Calculated properties

1. TiN (P63/mmc): anisotropic Eliashberg theory in r²SCAN superconducting temperature by anisotropic Eliashberg theory in r2SCAN 2.6 K [expt.: TiN (NaCl type, Fm-3m): superconducting temperature = 5.5 K (4% vacancies)]
2. BaCaLa2O2F6 (Pmma): r2SCAN shear modulus 40 GPa, Young's modulus 105 GPa
3. cubic Ta2OF4 (Im-3m, No. 229): a learned potential, on a structure that the potential relaxed and DFT didn't volume by a learned potential, on a structure that it relaxed and DFT didn't 12.29 Å³ per atom, formation energy by a learned potential, on a structure that it relaxed and DFT didn't -2.648 eV per atom, energy above rivals by a learned potential, on a structure that it relaxed and DFT didn't 292 meV per atom
4. HfCoAs (F-43m), gap: G0W0, wavelength: 365, period: 100, width: 30, height: 150: Meep, on r²SCAN with the gap of G0W0@r²SCAN wire-grid extinction ratio at 365 nm 49.2 dB, wire-grid transmittance at 365 nm 55 %
5. RbAg2Au3 (P6/mmm): r2SCAN volume 22 Å³ per atom
6. GeSe (P213): r2SCAN theoretical band gap 1.3 eV [expt.: GeSe (orthorhombic distorted rocksalt, Pnma): band gap = 1.1 eV]
7. triclinic CdInGaGeN4 (P1, No. 1): r2SCAN shear modulus 75 GPa, Young's modulus 195 GPa
8. trigonal Mg2BeTeSe2 (P3m1, No. 156), temperature: 300: Boltzmann equation in PET-MAD, on a structure that the potential relaxed and DFT didn't share of the lattice thermal conductivity that is tunnelling between modes at 300 K by the Boltzmann equation in a learned potential 0.35 %, share of the heat-carrying phonons' scattering that is by four-phonon collisions at 300 K by the Boltzmann equation in a learned potential 13.6 %, free path beyond which half of the heat is carried at 300 K by the Boltzmann equation in a learned potential 78.8 nm, lattice thermal conductivity along a at 300 K by the Boltzmann equation in a learned potential 22.24 W/(m K), lattice thermal conductivity along b at 300 K by the Boltzmann equation in a learned potential 22.24 W/(m K), lattice thermal conductivity along c at 300 K by the Boltzmann equation in a learned potential 14.85 W/(m K)
9. rhombohedral Y4BiPdTe3 (R3m, No. 160): r²SCAN+rVV10 ratio of the second-greatest to the greatest of the three principal plasma energies 1, share of sunlight that a flat surface absorbs 56 %, transmittance of daylight through a film 10 nm thick 56 %, plasmonic quality −ε1/ε2 at 633 nm 0.00, reflectance at 633 nm 22 %, contrast of the reflectance between polarisations at 633 nm 2 points
10. IrO2 (Pa-3), (111) surface: r2SCAN work function 6.0 eV
11. hexagonal Sc4Zr2Si3B3Se3 (P-62m, No. 189): r2SCAN energy above competing phases 114 meV/atom, states at Fermi level 0.16 per eV per atom
12. rock salt CeS: r2SCAN density 5.84 g/cm³, energy above competing phases -193 meV/atom, cohesive energy 5.81 eV/atom, states at Fermi level 0.85 per eV per atom [expt.: density = 5.88 g/cm³ (cubic, 298 K), cohesive energy = 288.83 kcal/mol]